Computed values

Fe4CoIr7 (space group Cmmm) by r²SCAN (remark: not the ground state) => cell volume per atom 13.4 Å³ per atom
Y3CoAl3Sn2 (space group P-62m) by r²SCAN => cell volume per atom 21.3 Å³ per atom
Tb2BiO2 (space group I4/mmm) by r²SCAN => cell volume per atom 20.4 Å³ per atom
K4NaAt5 (space group R-3m) by PET-MAD-S 1.6 (machine-learned potential) => cell volume per atom 47.4 Å³ per atom